Calculated properties

RPBE on rescaled r²SCAN geometries gives a free-standing 1.28 nm diameter [001] nanowire of TiSi2 (space group Fddd) (with a the shortest axis and c the longest, 78 atoms per repeat, as Ti26Si52) (remark: this method missed its lab check on elements' work functions; partly reconstructed from the ideal cut) a work function of 3.74 eV.
r²SCAN with semicore states gives an O atom (bonded to 2 In and 2 Zn at 2.00 to 2.50 Å) in amorphous In-Ga-Zn oxide (In:Ga:Zn = 5:1:6) (defect-free, quenched sample 6) (remark: such values missed their lab check; a learned potential made the glass) a quadrupole coupling C_Q of ¹⁷O of 2.29 MHz.
r²SCAN-D4/SMD//B3LYP-D4 predicts that Mo–N bond scission by HF(aq) in the MoO2(OH)-NHMoO2OH cluster model of an oxidized Mo nitride surface (plus 3 explicit H2O, etchant conc. 1 M, route beginning with attachment of the incoming group to the metal) (remark: this method missed its lab check; the metal has fewer neighbors than in many solids, so may react far more easily than its film; the metal may hold too few waters; ωB97M-V's barriers on metals are below measured ones; forms with a further bridge, which can be much lower, were left out) has a Gibbs energy barrier at 25 °C (largest rise from the reactants or any minimum reached first) of 10.7 kJ/mol and a log10 of the Eyring rate per bond in s⁻¹ (25 °C, 1 mol/L of etchant) of 10.9.
r²SCAN ΔSCF on r²SCAN+rVV10 geometries predicts that a Si atom (in SiH; bonded to H, and to 3 Pt of the surface) of reacted SiH2I2 (split into SiH (on Pt), H (on Pt) and 2 × I (on Pt)) on bare Pt(111) slab (θ = 0.94 nm⁻²) (remark: its lab check passed, but had no case like this; other products may be lower) has a core-level Si 2p3/2 binding energy (from the Fermi level, calibrated to one measured line) of 99.61 eV.
transition-state theory on r²SCAN+rVV10 gives the reaction Si-Si + H2S → Si-SH + H-Si of one molecule with one Si-Si bond in hydrogenated amorphous silicon, with 10% H (modelled as H12Si108) (at one 2.39 Å bond picked for a low transition state, with the attacked Si bonded to 4 Si, and the leaving Si to 4 Si at angles of 94°, 120° and 124° to the bond) (remark: not checked against measurements; a learned potential made the glass; other bonds change too; some cells of the glass have a lower form; may be several orders of magnitude too high; no tunnelling or back reaction) a log10 of the rate per bond in s⁻¹ (in equilibrium with the gas at 1 bar, 25 °C) of -7.7.
HSE06 ΔSCF on r²SCAN+rVV10 geometries predicts that an N atom (bonded to 2 C and Hf) of intact adsorbed HfCp(NMe2)3 on bare Si(100), with buckled dimers (p(2×2)) (coverage 0.85 per nm²) (remark: not checked against measurements; partly dissociated, with a bond stretched by over 18%) has a core-level N 1s binding-energy shift (relative to N bonded to 2 C and Hf in gaseous HfCp(NMe2)3, a mean over 3 such atoms) of 0.43 eV.
HSE06 on r²SCAN geometries gives an O atom (bonded to 3 Ga; 1.86 Å from the defect) at interstitial H (charge +1; as a hydroxyl; nearest metals Ga at 2.5 Å, Ga at 2.5 Å, Ga at 2.7 Å, Ga at 2.9 Å and Ga at 3.1 Å) in amorphous Ga2O3 (remark: such values missed their lab check; a learned potential made the glass; the sign means little, as η is near 1) a quadrupole coupling C_Q of ¹⁷O of -2.67 MHz.
RPBE//r²SCAN+rVV10 gives the removal of one surface atom as Ni(g) on initially clean NiSi(010) (Pnma setting, b the shortest axis) after adsorption of 0.9 S/nm² (1.13 nm² supercell) (remark: not checked against measurements; a rebuilt layer, which a real surface needn't reach; an upper bound; the starting surface has a lower form) a removal energy (at the easiest site found, with any ligands taken from the surface) of 5.32 eV.
detailed balance with unit sticking on optB88-vdW//rev-vdW-DF2 gives Co(acac)3 adsorbed on Co(0001) (acac: acetylacetonate) (remark: the same calculation in rev-vdW-DF2 missed its lab check on binding energies) a log10 of the desorption rate constant in s⁻¹ (200 °C) of -6.7, a log10 of the desorption rate constant in s⁻¹ (300 °C) of -1.8 and a log10 of the desorption rate constant in s⁻¹ (400 °C) of 1.6.
HSE06 on r²SCAN geometries gives InAlP2, P-4m2 phase, with 3.12% of P replaced by Se (6.8 × 10^20 cm^-3) (chemically ordered alloy, periodic neutral impurities, r2SCAN lattice of the undoped host, spin-orbit coupling neglected) (remark: this method missed its lab check) an optical effective mass (undoped host with as many electrons in rigid bands) of 0.430 m_e and a unscreened plasma energy (undoped host with as many electrons in rigid bands) of 1.48 eV.
HISS gives W on Hf's site near the interface of amorphous HfO2 on monolayer WSe2 (2.7 Å into the amorphous HfO2 from interface 1, at a site bonded to 7 O) (remark: one site in one model; the same calculation in HSE06 missed its lab check) a transition level above valence band of monolayer WSe2 (+2/+1) of 0.40 eV and a transition level above valence band of monolayer WSe2 (+1/0) of 1.30 eV.
r²SCAN gives W substituting for Ru at the coincidence interface of RuAl(110) with N-terminated TiN(111) (lowest-energy site, one solute atom per 1.64 nm², 13:21 surface unit cell match, twist angle 11.3°, TiN strain 1.7% and -1.2%) (remark: an idealized interface, with no sites tried inside the TiN) a shortest W-N distance from the solute of 2.03 Å, a shortest W-Al distance from the solute of 2.62 Å, a Bader charge of the W solute of 0.43 e, a Hirshfeld magnetic moment of the W solute of 0.00 μB and a Voronoi volume of the W solute of 12.4 Å³.
GGA-PBEsol gives the band of the antisymmetric Si-O stretch of O bonded to two Si (one mode per cell) at the reacting site before the step O-SiMe3* + [AlMe2(OiPr)]2 → O-Al2Me3(OiPr)2* + SiMe4 (earlier: SiMe3(NMe2) binds at O-H and loses NMe2 as HNMe2) on hydroxylated (101) face of α-cristobalite SiO2 with 4.9 OH nm⁻² present as single silanols (1.6 nm² surface cell) (remark: not checked against measurements) an infrared intensity (per cell, field normal to the surface) of 340 km/mol.
rev-vdW-DF2//r²SCAN+rVV10 predicts that the reaction SnBr2* + F* + HBr(g) → SnBr3* + HF(g) at a top Sn atom (originally bonded to 6 F) on (001) surface of SnF4 (1.65 nm² supercell) (remark: not checked against measurements; a state may be metastable) has a reaction energy of the ligand's uptake of 0.06 eV.
r²SCAN-D4/SMD//B3LYP-D4 predicts that the reaction of HF with the germanium silicate model compound GeF3-OSi(OH)3 to break the Ge–O bond under aqueous conditions (plus 3 explicit H2O, etchant conc. 1 M, proceeding associatively) (remark: this method missed its lab check) has a Gibbs energy of the product complex relative to the separated reactants (25 °C) of -58.2 kJ/mol.
r²SCAN predicts that an O atom (bonded to 2 In and 1 Zn; 2.67 Å from the defect) at interstitial H (charge +1; as a hydroxyl; nearest metals Zn at 2.4 Å, In at 2.5 Å, Zn at 2.7 Å, In at 2.7 Å and Ga at 3.0 Å) in amorphous In-Ga-Zn-O (In:Ga:Zn = 2:1:3) (remark: not checked against measurements; a learned potential made the glass; includes a lasting rearrangement of the glass; without the cell's charged background, about 0.2 eV higher per unit of positive charge; with the core hole its sign may differ) has an initial-state O 1s binding-energy shift (relative to its element's mean in the defect-free film) of -0.11 eV and an initial-state O 1s binding-energy shift (relative to the same atom without the defect) of 0.11 eV.